r2SCAN+rVV10 predicts that bare Pt(111) has a workfunction of 5.82 eV.
rev-vdW-DF2 gives the NbAl₃(211) surface [I4/mmm] (outer planes as cut: Al/Al/Nb/Al at depths of 0.0/0.4/0.8/1.3 Å, axes: 3.8 × 3.8 × 8.6 Å) (remark: not checked against measurements) a workfunction of 4.60 eV.
optB88-vdW//rev-vdW-DF2 predicts that the (100) surface of HfSi [Pnma] (outer planes as cut: Si/Hf/Hf/Si at depths of 0.0/0.9/1.9/2.8 Å, axes: 6.9 × 3.8 × 5.2 Å) (remark: not checked against measurements) has a workfunction of 4.98 eV.
r2SCAN+rVV10 predicts that W(110) with Mo on 1/4 of the lattice sites of the first layer (remark: the added element's arrangement is assumed) has a workfunction of 4.90 eV.
RPBE gives Mo(110) with Cr on 1/4 of the lattice sites of the first layer (remark: the added element's arrangement is assumed) a workfunction of 4.37 eV.
RPBE gives Cu(100) with W on 1/4 of the lattice sites of the first layer (remark: the added element's arrangement is assumed) a workfunction of 4.44 eV.
rev-vdW-DF2 gives the Pd₂Si(10-10) surface [P-62m] (outer planes as cut: Pd/Pd/Si/Pd at depths of 0.0/1.2/1.5/1.9 Å) (remark: not checked against measurements) a workfunction of 4.81 eV. When Pd2Si (P-62m) is measured, the work function is 5.1 eV (approximate mid-value of reported values).
r2SCAN+rVV10 on rescaled PBEsol geometries gives the Ru(20-21) surface [P6₃/mmc] (vicinal, unreconstructed, terrace plane: (10-11), terrace termination: short d12, edge termination: lowest PBEsol energy, min. CN: 8 (Ru)) (remark: not checked against measurements) a workfunction of 4.94 eV. When Ru (hcp, P63/mmc) is measured, the work function is 4.71 eV (298 K).
RPBE predicts that Ta(110) with Mg on 1/4 of the lattice sites of the first layer (remark: the added element's arrangement is assumed) has a workfunction of 4.15 eV.
r2SCAN+rVV10 on rescaled PBEsol geometries gives the (3 3 -2) surface of WSi2 (C11b structure, unreconstructed, vicinal to (110), lowest-energy edge termination in PBEsol at midway chemical potentials, whose least coordinated atom is Si with 5 neighbours, with 1 more Si atom per period than the crystal and its terraces would have) (remark: not checked against measurements) a workfunction of 4.37 eV.
r2SCAN+rVV10//rev-vdW-DF2 gives the Al₃Sc(211) surface [Pm-3m] (outer planes as cut: Al2/AlSc/Al2/AlSc at depths of 0.0/0.8/1.7/2.5 Å) (remark: not checked against measurements) a workfunction of 4.24 eV.
RPBE on r2SCAN+rVV10 geometries gives the clean (110) surface of NiAl a workfunction of 4.62 eV.
r2SCAN+rVV10//rev-vdW-DF2 predicts that the (10-10) surface of Ti5Si3 [P63/mcm] (outer planes as cut: Si2/Ti2/Ti2/Ti2Si2 at depths of 0.0/0.4/0.9/2.5 Å) (remark: not checked against measurements) has a workfunction of 4.67 eV. Experimentally, Ti5Si3 (P63/mcm) has a work function of 3.71 eV.
r2SCAN meta-GGA gives (111) cleavage through a layer of substitutional Ti on Si sites in Si [Fd-3m] (1 Ti per 4 primitive in-plane unit cells (planar density 1.95 × 10¹⁴ cm⁻²), electrically neutral cell, cleaved between layers initially 2.36 Å apart, Ti on the relaxed fracture surface) (remark: may depend on the slab's thickness) a workfunction (of the face with Ti) of 4.90 eV.
r2SCAN+rVV10//rev-vdW-DF2 gives the VAl₃(103) surface [I4/mmm] (outer planes as cut: Al/V/Al/Al at depths of 0.0/0.6/1.1/1.7 Å, axes: 3.8 × 3.8 × 8.3 Å) (remark: not checked against measurements) a workfunction of 4.37 eV.
RPBE//rev-vdW-DF2 predicts that the ZrSi₂(011) surface [Cmcm] (outer planes as cut: Si2/Zr/Si/Si at depths of 0.0/0.5/0.7/1.1 Å, axes: 3.7 × 14.8 × 3.7 Å) (remark: not checked against measurements; the surface reconstructs far from this termination) has a workfunction of 4.31 eV. In the lab, ZrSi2 (Cmcm) shows a work function of 3.95 eV.